First-principles data

- Ba₂N₂Te (space group C2/m): r²SCAN lattice constant a 7.975 Å, lattice constant b 4.586 Å, lattice constant c 8.313 Å, density 5.106 g/cm³, mean distance to the nearest neighbour 2.267 Å, β of the conventional cell 113.0 °
- Sc₂Sn (space group P6₃/mmc): PBEsol elastic constant C33 154.2 GPa, elastic constant C44 42.09 GPa, Poisson's ratio (Hill average) 0.282, longitudinal speed of sound in a polycrystal 4.981 km/s, transverse speed of sound in a polycrystal 2.743 km/s, elastic Debye temperature 325.7 K
- RbNaZn₂P₂ (space group P-3m1): PET-OMat-S (machine-learned potential) elastic constant C44 15.62 GPa, Poisson's ratio (Hill average) 0.222, longitudinal speed of sound in a polycrystal 4.613 km/s, transverse speed of sound in a polycrystal 2.757 km/s, elastic Debye temperature 316.4 K
- TlO₃Cl (space group R3m): PBEsol static permittivity 15.9
- VW₃ (space group P4/mmm): MACE-MPA-0 (machine-learned potential) elastic Debye temperature 367.1 K
- RbK2LaBr6 (space group R3), +0.5% biaxial strain in the (0001) plane: WC computed smallest direct gap 4.149 eV
- In₃GaN₂As₂ (space group Amm2): vdW-DF2 density of states within about 0.2 eV of the Fermi level 0.218 states/eV per atom
- WTi₃SSe₇ (space group P3m1): rVV10 (remark: without LO-TO splitting) top optical phonon 341 cm⁻¹